DFT results

crystal, symmetry, method, net moment [μB/atom]
anhydrous magnesium sulfate, P3121, DFT-PBE, 0.00